DFT results

| compound | space group | system | functional | remark | result |
|---|---|---|---|---|---|
| NiAl | Pm-3m | free-standing 0.4 nm thick (110) film, 2 atomic layers, 300 K, current along [1-10] | r2SCAN meta-GGA | not checked against measurements | ballistic conductance per width (Fermi level shifted by -0.2 eV) 7.47 G₀/nm; ballistic conductance per width (Fermi level shifted by -0.1 eV) 7.71 G₀/nm; ballistic conductance per width (Fermi level shifted by +0.1 eV) 7.03 G₀/nm; ballistic conductance per width (Fermi level shifted by +0.2 eV) 6.47 G₀/nm |
| Ru | P6<sub>3</sub>/mmc, #194 | isolated 0.68 nm thick (11-20) slab, number of atomic layers: 5, T: 300 K, transport axis: [0001] | PBEsol + non-self-consistent spin-orbit coupling on rescaled r2SCAN geometries | not checked against measurements; functionals differ widely on its moments | ballistic conductance per width (Fermi level shifted by -0.2 eV) 10.2 G₀/nm; ballistic conductance per width (Fermi level shifted by -0.1 eV) 11.0 G₀/nm; ballistic conductance per width (Fermi level shifted by +0.1 eV) 11.0 G₀/nm; ballistic conductance per width (Fermi level shifted by +0.2 eV) 10.5 G₀/nm |
| CoSi<sub>2</sub> | Fm-3m, #225 | isolated 2.45 nm thick (111) slab, [10-1] transport at 300 K, 24 atomic layers, two Si-terminated surfaces with an as-cut outer Si–Co interlayer distance of 0.77 Å | PBEsol on rescaled r2SCAN geometries | not checked against measurements | ballistic conductance per width 24.4 G₀/nm; ballistic conductance per cross-sectional area 0.771 ×10¹⁵ S/m²; ratio to the bulk's ballistic conductance per area 0.959; ratio to the bulk's conductivity (at the same constant relaxation time) 0.763 |
| Ir | Fm-3m, #225 | isolated 3.08 nm thick (100) slab, number of atomic layers: 16, T: 300 K, transport axis: [001] | RPBE on rescaled r2SCAN geometries | not checked against measurements | ballistic conductance per width (Fermi level shifted by -0.2 eV) 65.9 G₀/nm; ballistic conductance per width (Fermi level shifted by -0.1 eV) 67.0 G₀/nm; ballistic conductance per width (Fermi level shifted by +0.1 eV) 69.8 G₀/nm; ballistic conductance per width (Fermi level shifted by +0.2 eV) 68.8 G₀/nm |